Formula	Case	Method	Remark	Result
otherwise H-covered Si(001)-2×1, strained by −3.0% in its plane	reaction Cl* + H* → HCl(g) (recombinative desorption; both atoms leave one Si atom) with both atoms from the first of two neighbouring top atoms that aren't dimerised (SiH-Cl and SiH-H), 2.22 nm² cell	r²SCAN+rVV10	not checked against measurements	reaction energy to the separated products 2.35 eV; ΔE(ads. products), pre-desorption reaction energy 2.07 eV; desorption energy of the gaseous product 0.28 eV
low-density amorphous InGaZnO<sub>4</sub> (4.75 g/cm³)	In atom (bonded to 5 O; 2.36 Å from the defect) at an O vacancy holding one H (charge +1; as H on metal; the missing O was bonded to 2 In and 1 Ga; nearest metals Ga at 1.8 Å, In at 2.3 Å, In at 2.4 Å, Ga at 3.3 Å and Zn at 3.4 Å)	HSE06 on r²SCAN geometries	such values missed their lab check, which had only other elements; a learned potential made the glass	¹¹⁵In quadrupole coupling C_Q (eQV_zz/h) -222 MHz
Si-O scission by OH⁻(aq) in SiF<sub>3</sub>-OSi(CH<sub>3</sub>)<sub>3</sub> (silylated oxide/low-k cluster model)	associative pathway, 3 additional explicit waters, etchant concentration 1 mol/L	PBE0-D3(BJ)/SMD//B3LYP-D4	this method missed its lab check; in ωB97M-V/SMD it lies below a neighboring minimum, so is no barrier from that side	ΔG(isolated reactants → Si–O cleavage TS4) at 25 °C -2.9 kJ mol⁻¹
disordered RuO2 layer on Ru(0001), with 3.8 OH per nm² (a model of ruthenium's native oxide)	HfCl4 adsorbed on a full inhibitor layer of acetic acid (bound by AcOH + OH* → C2H3O2* + H2O; 3.8 per nm²), 1.57 nm² cell	r²SCAN+rVV10	not checked against measurements; one patch of a glass that a learned potential made	E<sub>ads</sub> of the molecule (negative = bound) -2.11 eV
gaseous La(SH)2⁻	singlet, anion of: bis(sulfanyl)lanthanum	PBE0-D3(BJ)//ωB97X-D3(BJ)	a ground state's spin is unsure	singlet–triplet splitting ΔE<sub>ST</sub> (triplet minus singlet, no ZPE) 0.16 eV
wet-etch step in which NH<sub>3</sub> in water breaks the Si-O bond of the SiO<sub>2</sub> cluster model Si(OH)F<sub>2</sub>-OSiH<sub>3</sub>	associative pathway, 3 additional explicit waters, etchant concentration 1 mol/L	PBE0-D3(BJ)/SMD//B3LYP-D4	this method missed its lab check	reactant-complex free energy at 25 °C, referenced to the free reactants -10.5 kJ mol⁻¹; first transition-state free energy referenced to the reactants at infinite separation (silicon–nitrogen bond formation, 25 °C) 34.6 kJ mol⁻¹; Gibbs energy change from the separated reactants to the first intermediate (adduct) at 25 °C 6.7 kJ mol⁻¹; Gibbs free energy of TS2 (Si–O bond formation) relative to the separated reactants at 25 °C 44.8 kJ mol⁻¹; relative Gibbs energy of the adduct INT2 (25 °C, separated reactants as zero) 28.3 kJ mol⁻¹; Gibbs free energy of TS3 (3 H transfers) relative to the separated reactants at 25 °C 55.9 kJ mol⁻¹
an extra Li atom in amorphous SiO2 with one OH group to six Si	charge +1, mean over cells' lowest sites	r2SCAN meta-GGA	this method missed its lab check; the glass is a bond-switching model	shortest Li–X distance (X = any atom) 1.99 Å
gas-phase reaction Zr(NMe2)3(OSiH3) → Zr(NMe2)3 + OSiH3	-	a collision-limit estimate on ωB97M-V//PBE0-D3(BJ)	not checked against measurements	log10 of the upper limit to the high-pressure-limit rate constant (s⁻¹) at 200 °C -44.1; log10 of the upper limit to the high-pressure-limit rate constant (s⁻¹) at 300 °C -33.1; log10 of the upper limit to the high-pressure-limit rate constant (s⁻¹) at 400 °C -25.3
gas-phase reaction NiCp(NO) → Ni(NO) + Cp	-	a collision-limit estimate on r²SCAN-D4//PBE0-D3(BJ) with Lindemann falloff	not checked against measurements; the program warned about an electronic state	upper bound on the rate constant as log10(k/s⁻¹), 300 °C, 100 Pa N<sub>2</sub> -19.6
clean C54-TiSi<sub>2</sub>(001)	C atom (bonded to 2 O and C, and to Si of the surface) of intact adsorbed acetic acid, coverage 0.64 × 10¹⁴ cm⁻²	RPBE ΔSCF on r²SCAN+rVV10 geometries	its lab check passed, but had no case like this; the thin slab distorts; the surface is metastable, as it has a lower form	BE(C 1s) relative to the Fermi edge with single-line experimental calibration 287.18 eV
YAG garnet	Sn<sub>Al</sub>, Wyckoff 16a site, 6-fold coordinated by O, mean neighbour distance 1.92 Å	HSE06 hybrid DFT	this method missed its lab check	highest stable defect charge state 1 e; lowest stable defect charge state -1 e
amorphous In-Ga-Zn oxide (In:Ga:Zn = 2:1:3)	In atom (neighbours O at 2.05, 2.06, 2.11, 2.23 and 2.63 Å; nearest metal In at 3.30 Å; 7.67 Å from the defect) at an O vacancy holding one H (charge 0; as H on metal; the missing O was bonded to 3 In and 1 Zn; nearest metals In at 2.0 Å, In at 2.1 Å, Zn at 2.4 Å, Zn at 3.2 Å and Zn at 3.2 Å)	HSE06 on r²SCAN geometries	a learned potential made the glass; it may ionize in a larger cell; this form is never the stable one in HSE06	N<sub>s</sub>↑ − N<sub>s</sub>↓ in the atom's PAW sphere 0.002 electrons; p-orbital spin population in the atom's PAW sphere 0.000 electrons; d-projected spin population within the atomic PAW sphere 0.000 electrons
gas-phase dissociation MoMe(CO)3⁻ → Mo(CO)3 + CH3⁻	-	ωB97M-V//ωB97X-D3(BJ)	not checked against measurements; unsure, as CCSD(T) disagrees	E<sub>diss</sub> at 0 K 4.36 eV
gaseous CFCOH	10 Pa mixed with 100 Pa of N<sub>2</sub>	unimolecular rate theory on r²SCAN-D4//PBE0-D3(BJ)	the same calculation in ωB97M-V missed its lab check on main-group rates; faster routes may be missing	log10 of the upper limit to the total single-step unimolecular decomposition rate in s⁻¹ at 100 °C -18.4; log10 of the upper limit to the total single-step unimolecular decomposition rate in s⁻¹ at 200 °C -11.9; log10 of the upper limit to the total single-step unimolecular decomposition rate in s⁻¹ at 300 °C -7.8; log10 of the upper limit to the total single-step unimolecular decomposition rate in s⁻¹ at 400 °C -4.9; temperature giving an upper bound of 0.01 s⁻¹ on the total first-order rate constant for one-step unimolecular decomposition 550 °C
α-alumina	Vac<sub>Al</sub>, charge +1, spin 1, about C1 symmetry, nucleus: Al with 6 O at 1.82 to 1.98 Å, 1.93 Å from the atom with the most spin	PBEsol on HSE06 geometries	the state is in doubt	²⁷Al quadrupolar coupling constant 3.28 MHz; atomic spin population (Voronoi partitioning) -0.003 electrons
Ru(0001), with a quarter layer of O in hcp hollows (2×2)	surface Ru atom (bonded to 9 Ru, and to S of the adsorbate; 1.2 Å below the adsorbate-free surface's top heavy atom) beside intact adsorbed EtSH, coverage 0.99 per nm²	r²SCAN ΔSCF on r²SCAN+rVV10 geometries	its lab check passed, but had no case like this	BE(Ru 3d5/2) relative to the Fermi edge with single-line experimental calibration 279.65 eV; binding energy offset of the ruthenium 3d5/2 photoemission peak from the substrate's own peak -0.35 eV; Ru 3d5/2 XPS shift due to initial-state effects, measured from the substrate's own peak -0.36 eV; relaxation contribution to the Ru 3d5/2 chemical shift with respect to the substrate peak 0.01 eV